Crystal & Symmetry & Case & Theory & Remark & Formation energy [eV] \\
\hline
HfNb$_2$VN$_4$ & P3m1 & Va$_{N}^{0}$ (next to 3 Hf and 3 Nb), pure-element reservoirs, 32-atom supercell & HSE & doubtful: it includes the strain energy of another functional's geometry & 3.41 \\
BaLaPd$_2$As$_2$ & P-3m1 & O$_{i}^{0}$, pure-element reservoirs, 24-atom supercell & TPSS & doubtful: it includes the strain energy of another functional's geometry & -2.45 \\
scheelite-type YVO$_4$ & I4$_1$/a & Va$_{O}^{0}$, pure-element reservoirs, 24-atom supercell & LAK & doubtful: it includes the strain energy of another functional's geometry & 5.33 \\
MoO3 & P1 & neutral O vacancy (site 3 of 12), 32-atom cell, Mo-rich & GGA-PBEsol & - & 0.83 \\
NbVC & C2/m & Va$_{C}^{0}$ (next to 4 Nb and 2 V), pure-element reservoirs, 36-atom supercell & r²SCAN+SOC & doubtful: it includes the strain energy of another functional's geometry & 2.77 \\
InGa$_4$AsSb$_4$ & Cm & Va$_{Ga}^{0}$ (site 2 of 4), pure-element reservoirs, 30-atom supercell & GGA-PBEsol & doubtful & 1.86 \\
NiCu15 & P-6m2 & neutral Cu vacancy (site 3 of 5), 48-atom cell, Cu-rich & r²SCAN+rVV10 & - & 1.44 \\
YIn$_3$N$_4$ & Pm-3m & Va$_{In}^{0}$, pure-element reservoirs, 32-atom supercell & DFT-LDA & doubtful: it includes the strain energy of another functional's geometry & 3.85 \\
K$_2$Se$_5$ & C2/m & Va$_{Se}^{0}$ (4-fold site), 28-site supercell, μ_K at the K-rich limit & r²SCAN & - & 0.11 \\
Ti$_3$Pt$_2$NiSi$_3$ & Imm2 & Va$_{Si}^{0}$ (next to 2 Ni, 2 Pt and 6 Ti), pure-element reservoirs, 36-atom supercell & MACE-MPA-0 (machine-learned potential) & - & 3.39 \\
SbTeI & C2/m & Sb$_{i}^{0}$, pure-element reservoirs, 36-atom supercell & HSE06+D3(BJ) & doubtful: it includes the strain energy of another functional's geometry & 1.72 \\
Si$_4$C & Imm2 & Va$_{Si}^{0}$ (site 5 of 5), 30-site supercell, μ_C at the C-rich limit & GGA-PBEsol & - & 2.36 \\